Simulation summary

fourth transition state in the aqueous cleavage of the Si-N bond of Si(NHSiH3)2(NH2)-NHSiH3 (a cluster model of silicon nitride) by F⁻ with NH4⁺, 3 further explicit waters, etchant at 1 mol/L, its parts already together, associative path; at this point: Si-N breaks | B3LYP-D4/C-PCM | Si–N(leaving group) distance 2.578 Å | abs(ν_imag) 105 cm^-1
Er-substituted Pbca ZrO2 (antipolar orthorhombic), Er/(all cations) = 6.25%, compensating O vacancy site fraction = 1.56%, film constrained in plane to the (001) net of the polar phase, biaxially strained by +2%, own lowest-energy orientation, alloy modeled by one Zr30Er2O63 SQS | r2SCAN (remark: not checked against measurements) | total energy difference with respect to the Pca2_1 ferroelectric film -12.3 meV per formula unit